First-principles data

- ScB7N8 (Pmm2): LDA V/N 9 Å³ per atom